First-principles data

Calculations on RuCpEt(CO)2 adsorbed on TiN(111), with a full layer of NH in the places of the next N (molecular adsorbate, areal density 1.08 nm⁻²) with r2SCAN+rVV10 (remark: an idealized termination) yield a shortest nonbonded distance from adsorbate O to surface H of 2.35 Å. With DFT (PBEsol), we obtain for the band of the antisymmetric C-H stretch of CH3 bonded to Si (2 modes per cell) at the reacting site before the step SiH2CH3* → SiH* + CH4(g) (at two bonded surface atoms (Si-SiH2CH3 and Si-H)) on Si(110) covered with hydrogen except at the reacting site (supercell cross-section 1.3 nm²) a harmonic wavenumber (intensity-weighted mean) of 3045 cm-1. Calculations on an O vacancy holding one H (charge 0; as H on metal; the missing O was bonded to 3 Ga; nearest metals Ga at 1.9 Å, Ga at 1.9 Å, Ga at 2.5 Å, Ga at 3.3 Å and Ga at 3.3 Å) in amorphous In-Ga-Zn-O (In:Ga:Zn = 1:3:2) with HSE06 on r2SCAN geometries (remark: not checked against measurements; a learned potential made the glass; this form is never the stable one in HSE06) yield a standard deviation of the whole ESR pattern from In, Ga and H hyperfine splittings of 71.8 mT, a standard deviation of the whole ESR pattern from In, Ga and H hyperfine splittings (without the nucleus that adds most) of 5.9 mT and a participation ratio of the spin (as a share of a cell of about 170 atoms) of 0.036. Calculations on an In atom (bonded to 5 O; to 6 O without the defect; 2.95 Å from the defect) at interstitial H (charge -1; as a hydroxyl; nearest metals In at 2.3 Å, In at 2.4 Å, In at 2.4 Å, In at 2.8 Å and In at 2.9 Å) in amorphous In-Ga-Zn oxide (In:Ga:Zn = 3:1:2) with LAK on r2SCAN geometries (remark: such values missed their lab check, which had only other elements; a learned potential made the glass; it may ionize in a larger cell; metals trap two of the electrons, and in HSE06 such forms are almost never as stable as charge +1) yield a quadrupole coupling C_Q of ¹¹⁵In of 265 MHz. With ωB97M-V//r2SCAN+rVV10, we obtain for the reaction SiH2Cl2(g) + H* → SiH2Cl* + HCl(g) (exchange with a surface group; the two bonds swap partners) at a surface Si atom on H-covered (0001) surface of 4H-SiC (periodic surface cell, 0.98 nm²) (remark: not checked against measurements) an activation barrier (from the adsorbed state) of 3.33 eV, a transition-state energy (relative to the separated reactants) of 3.07 eV, a reverse barrier (from the adsorbed products) of 2.19 eV and an overall barrier (largest rise from any state to a later one, desorption included) of 3.33 eV. Calculations on the O–Sn complex (O_i–Sn_Si) in quartz (silica) (P3_221) (charge +2, spin 1, about C1 symmetry, nucleus: Si with 4 O at 1.56 to 1.92 Å, 2.77 Å from the atom with the most spin) with HSE06 hybrid DFT yield a net spin on the atom (in its Voronoi cell) of 0.020 electrons, a net s spin on the atom (in its PAW sphere) of 0.002 electrons, a net p spin on the atom (in its PAW sphere) of 0.008 electrons and a net d spin on the atom (in its PAW sphere) of 0.007 electrons. With r2SCAN+rVV10, we obtain for the reaction Si-C + CH3OH → Si-OCH3 + H-C of one molecule with one Si-C bond in hydrogenated amorphous silicon carbonitride (SiCN:H) with 39% H (modelled as Si36N22C28H54) (at one 1.92 Å bond picked for a low transition state, with the attacked Si bonded to 2 N and 2 C, and the leaving C to 1 H and 3 Si at angles of 93°, 102° and 146° to the bond, with the molecule beside it, before it reacts) (remark: the glass is a bond-switching model) a Bader charge of the attacked Si of 2.87 e, a Bader charge of the leaving C of -2.09 e, a Bader charge of the molecule's O of -1.17 e and a Bader charge of the transferred H of 0.60 e. With PBEsol on r2SCAN+rVV10 geometries, we obtain for a free-standing (210) film of 9 cation layers cut from rock salt (Fm-3m) MgO (bare) (remark: not checked against measurements) a surface energy (mean of both faces) of 1.7 J/m2, an energy relative to the bulk rock salt (Fm-3m) phase of 474.6 meV per cation and a magnitude of the difference between its faces' vacuum levels of 0.00 eV. Calculations on the gas-phase dissociation AlMe(SMe) → Al(SMe) + CH3 with PBE0-D3(BJ)//ωB97X-D3(BJ) (remark: not checked against measurements) yield a bond dissociation energy at 0 K of 1.82 eV. With a collision-limit estimate on r2SCAN-D4//PBE0-D3(BJ) with Lindemann falloff, we obtain for the gas-phase reaction CH3CHNC(CH3)NC(CH2)CH3 → CH3CHNCNC(CH2)CH3 + CH3 (remark: not checked against measurements) a log10 of an upper bound on the rate constant in s⁻¹ (300 °C, in 100 Pa of N2) of -6.7. With r2SCAN on HSE06 geometries, we obtain for a Ti monovacancy in rutile titanium dioxide (P4_2/mnm) (charge -3, spin 1/2, about C1 symmetry, nucleus: O with 3 Ti at 1.93 to 2.01 Å, 2.66 Å from the atom with the most spin) (remark: this charge is never the stable one) a net spin on the atom (in its Voronoi cell) of 0.026 electrons. Calculations on the reaction Mo(N(CH3)2)2(NH2)* → Mo(N(CH3)2)(NH2)* + N(CH3)2* on Mo/N-terminated β-Mo2N(001) with RPBE//rev-vdW-DF2 (remark: this method puts whole depositions too far uphill) yield a reaction energy (each species adsorbed separately) of 0.24 eV. With r2SCAN+rVV10//rev-vdW-DF2, we obtain for the BOC(CF3)(CHC(CF3)(O)) surface species on Cu(111) (remark: the same calculation in rev-vdW-DF2 missed its lab check) a formation energy (against BH3(g), H2O(g), CH4(g), HF(g) and H2(g)) of 9.06 eV. Calculations on a 4-atom Ag cluster on θ-TaN(0001), with a full layer of NH in the places of the next N (lowest form found, unreacted with the surface) with DFT (PBEsol) (remark: the same calculation in r2SCAN+rVV10 missed its lab check; a larger cell may hold a lower, longer shape; an idealized termination) yield a binding energy per atom against isolated adatoms (positive if bound) of 1.09 eV, an energy to detach one atom as an isolated adatom of 1.33 eV, an energy per atom relative to the bulk metal of 1.49 eV, a binding energy per atom against free atoms (positive if bound) of 1.60 eV and an energy to split into adsorbed clusters of 2 and 2 atoms of 1.11 eV. With r2SCAN meta-GGA, we obtain for an O atom (of a hydroxyl; neighbours In at 2.12 Å (which has 7 O), In at 2.18 Å (6 O); H at 0.992 Å; 0.99 Å from the defect) at interstitial H (charge +1; as a hydroxyl; nearest metals In at 2.4 Å, In at 2.8 Å, Zn at 2.8 Å, In at 2.8 Å and In at 2.9 Å) in amorphous In-Ga-Zn oxide (In:Ga:Zn = 3:1:1) (remark: such values missed their lab check; a learned potential made the glass; the sign means little, as η is near 1) a quadrupole coupling C_Q of ¹⁷O of -4.69 MHz and a field-gradient asymmetry η of 0.89. With r2SCAN with HSE06 band edges, we obtain for interstitial Ru in ZrO2 (Pca21) (remark: a lower state may be missing; less sure for a partly filled d or f shell; the host's gap may be too narrow) a transition level above valence band (+3/+2) of 1.88 eV, a transition level below conduction band (+3/+2) of 3.62 eV, a transition level above valence band (+2/0) of 3.41 eV, a transition level below conduction band (+2/0) of 2.09 eV, a transition level above valence band (0/-2) of 4.44 eV and a transition level below conduction band (0/-2) of 1.05 eV. Calculations on O interstitial in amorphous Ga-Zn-O (Ga:Zn = 5:1) (at a site where it rests at charge 0 as a peroxide ion, with O bonded to Ga at 1.94 Å, Ga at 2.27 Å, and O bonded to Ga at 1.92 Å, Zn at 2.25 Å, Ga at 2.32 Å) with r2SCAN meta-GGA (remark: a learned potential made the glass; not checked against measurements, and a related check on crystals missed; a single hole may be bound too weakly; one site in one model) yield a transition level below conduction band (0/-1) of 1.72 eV, a transition level below conduction band (-1/-2) of 1.45 eV, a transition level above valence band (0/-1) of 0.43 eV and a transition level above valence band (-1/-2) of 0.70 eV. Calculations on N occupying the oxygen site in amorphous 3:2:1 In-Ga-Zn oxide (O site originally coordinated by Ga (1.84 Å) and two In (2.08 and 2.11 Å)) with HISS (remark: a learned potential made the glass; not checked against measurements, and a related check on crystals missed; a single hole may be bound too weakly; one site in one model) yield a transition level below conduction band (+1/0) of 1.08 eV, a transition level below conduction band (0/-1) of 0.47 eV, a transition level above valence band (+1/0) of 2.32 eV and a transition level above valence band (0/-1) of 2.93 eV. With PBEsol on rescaled r2SCAN geometries, we obtain for a free-standing 0.47 nm diameter [110] nanowire of Al3Sc (Pm-3m) (6 atoms per repeat, as Al4Sc2) (remark: this method missed its lab check on elements' work functions) a work function of 3.72 eV. With CCSD(T)//ωB97X-D3(BJ), we obtain for the electron-impact fragmentation of C2HF3 gas into the cation C2F3⁺ and the atomic anion H⁻ (parent molecule: trifluoroethylene) (remark: not checked against measurements; a ground state's spin is unsure) a thermochemical threshold energy at 0 K of 14.41 eV. With PBEsol on HSE06 geometries, we obtain for a Cr atom occupying a Hf lattice site in monoclinic hafnium oxide (charge -1, spin 3/2, about C1 symmetry, nucleus: O with 1 Cr at 1.92 Å and 2 Hf at 2.02 to 2.11 Å, 1.92 Å from the atom with the most spin) an isotropic ¹⁷O hyperfine coupling a of 3.46 MHz, an axial ¹⁷O hyperfine coupling b (A∥ = a + 2b) of 1.95 MHz, a quadrupole coupling eQVzz/h of ¹⁷O of -2.07 MHz and a net spin on the atom (in its Voronoi cell) of 0.037 electrons. Calculations on the reaction O-H* + Mo(PhEt)2 → O-Mo(PhEt)(PhEt·H)* (Mo(PhEt)2 = bis(ethylbenzene)molybdenum) at a full inhibitor layer of bis(dimethylamino)dimethylsilane (bound by SiMe2(NMe2)2 + H* → SiC4H12N* + C2H7N; 1.8 per nm²), less one molecule per cell, on amorphous Al2O3 surface with an OH density of 7.2 nm⁻² (simulation cell cross-section 1.11 nm²) with rev-vdW-DF2//r2SCAN+rVV10 (remark: not checked against measurements; an unconfirmed saddle; crowded by its periodic images; one patch of a glass that a learned potential made; the slab has a lower form) yield an activation barrier (from the adsorbed state) of 1.63 eV. Calculations on an N atom (bonded to 3 Si at 1.75 to 1.81 Å; 1.2 Å into the amorphous Si3N4 from the interface) in a stack of Si3N4/Si(111) stack with HSE06 hybrid DFT (remark: one small model of the interface) yield an intrinsic-atomic-orbital (IAO) charge of N (ground state) of -1.07 e. With r2SCAN+rVV10 on rev-vdW-DF2 geometries, we obtain for single Re atom on S-deficient freestanding monolayer 1H-TaS2, one S atom removed from the top surface (remark: this method missed its lab check; noisy, as this method makes the sheet falsely magnetic) an energy relative to an adatom on the pristine sheet (at its deepest site) of 0.23 eV and an energy relative to an adatom on the pristine sheet (at the transition state for passing through) of 2.67 eV. With RPBE on rescaled r2SCAN geometries, we obtain for a freestanding 3.13-nm-thick (100)-oriented thin film of rhodium aluminide (RhAl) (Pm-3m) (21 atomic layers, Al-terminated on both sides, T = 300 K, transport along [010]) (remark: not checked against measurements) a ballistic conductance per width of 22.3 G₀/nm, a ballistic conductance per cross-sectional area of 0.545 ×10¹⁵ S/m², a ratio to the bulk's ballistic conductance per area of 1.14, a ratio to the bulk's conductivity (at the same constant relaxation time) of 0.921 and a share of the ballistic conductance in the better-conducting spin channel of 50 %. Calculations on the second transition state in the aqueous cleavage of the Si-N bond of Si(OSiH3)2(OH)-NHSiH3 (a cluster model of silicon oxynitride) by HF2⁻ (3 further explicit waters, etchant at 1 mol/L, associative path; at this point: Si-N breaks) with B3LYP-D4/C-PCM yield a Si-N distance (bond to the leaving group) of 2.534 Å and a magnitude of the imaginary frequency of 141 cm-1. Calculations on a Zn atom (bonded to 4 O; 3.96 Å from the defect) at interstitial H (charge -1; as H on metal; nearest metals Zn at 1.6 Å, Zn at 1.8 Å, Zn at 2.8 Å, Zn at 3.2 Å and Ga at 3.3 Å) in amorphous Ga-Zn oxide (Ga:Zn = 1:2) with r2SCAN meta-GGA (remark: not checked against measurements; a learned potential made the glass; usually not the lowest form at this charge; includes a lasting rearrangement of the glass; without the cell's charged background, about 0.2 eV higher per unit of positive charge; with the core hole its sign may differ) yield an initial-state Zn 1s binding-energy shift (relative to its element's mean in the defect-free film) of -0.02 eV and an initial-state Zn 1s binding-energy shift (relative to the same atom without the defect) of 0.06 eV. With transition-state theory on r2SCAN on r2SCAN+rVV10 geometries, we obtain for one NH3 molecule in amorphous H12Si108 (a-Si:H, 10 at.% H) (remark: not checked against measurements; a learned potential made the glass; for the intact gas, which may also react with the glass; uncertain by an order of magnitude or more; a real film may be far more permeable; in some cells the gas only turns or shifts at the saddle, or the barrier is only a lower bound for its path, or a lower path may be missing, or the top is approximate, as no saddle converged, or what the saddle joins is unconfirmed, or another electronic state may be lower) a log10 of the permeability in mol/(m s Pa) (dilute gas, 200 °C, median over 5 cells) of -47.1 and a log10 of the permeability in mol/(m s Pa) (dilute gas, 400 °C, median over 5 cells) of -37.8. With LAK on r2SCAN geometries, we obtain for a Ga atom (bonded to 4 O; 3.65 Å from the defect) at an O vacancy holding one H (charge +1; as H on metal; the missing O was bonded to 3 In and 1 Ga; nearest metals In at 2.0 Å, Ga at 2.0 Å, In at 2.7 Å, In at 3.3 Å and Ga at 3.6 Å) in amorphous In-Ga-Zn oxide (In:Ga:Zn = 2:1:1) (remark: such values missed their lab check; a learned potential made the glass) a quadrupole coupling C_Q of ⁷¹Ga of 18.2 MHz. Calculations on an O vacancy holding one H in amorphous InGaZnO4 (cooled at 3 K/ps) with HSE06 hybrid DFT (remark: a learned potential made the glass; not checked against measurements) yield a standard deviation over sites of the reaction energy per H of filling the vacancy from H2 gas (charge 0 when empty and +1 when filled, Fermi level at the conduction band minimum) of 0.38 eV and a standard deviation over sites of the reaction energy per H of filling the vacancy from H2 gas (charge +2 when empty and +1 when filled, Fermi level at the conduction band minimum) of 0.62 eV. With r2SCAN meta-GGA, we obtain for a Ga atom (bonded to 4 O at 1.80 to 1.92 Å) (the higher in coupling of 2 such) in amorphous In-Ga-O with In:Ga = 3:1 (no defects, quench #3) (remark: such values missed their lab check; a learned potential made the glass) a quadrupole coupling C_Q of ⁷¹Ga of 21.0 MHz and a field-gradient asymmetry η of 0.62. Calculations on the reaction HI* → H* + I* on Al/Ni-terminated NiAl(110) precovered with 10.7 O per nm² (cell cross-section 0.94 nm^2) with harmonic transition-state theory on optB88-vdW//rev-vdW-DF2 (remark: the same calculation in rev-vdW-DF2 missed its lab check on clean surfaces' barriers; the surface itself rearranges; any barrier to entering the layer is left out; the saddle is mainly another motion than the bond's breaking) yield a log10 of the reaction probability per collision from the gas (300 °C, if the layer doesn't block it) of -0.5.